Calculated properties

compound  symmetry  system  method  remark  result
yttrium arsenide (Y5As3)  P63/mcm, no. 193  scandium on the yttrium site (Sc_Y) (15-fold site), sublattice concentration 1/20  DFT-r2SCAN  -  unit-cell edge length a 8.479 angstrom; c lattice constant 6.110 angstrom; mean distance between the dopant and its 15 nearest neighbours 3.432 angstrom; change in cell volume per atom -0.838 %
TaO2I  Cmcm, no. 63  -  r2SCAN+D3(BJ)  -  volume per atom 19 Å3/atom
hafnium titanium antimonide (HfTi2Sb)  Cmcm, no. 63  (001) face, 3.9 Å slab  DFT-PBEsol  -  WF 4.0 eV
strontium iridium oxide (Sr3IrO6)  P21/c, no. 14  neutral oxygen vacancy defect (Vac_O) (site 3 of 3), 40-atom cell, chemical potentials of the pure elements  r2SCAN+D3(BJ)-ATM  not the ground state; doubtful: it includes the strain energy of another functional's geometry  energy of formation 3.2 eV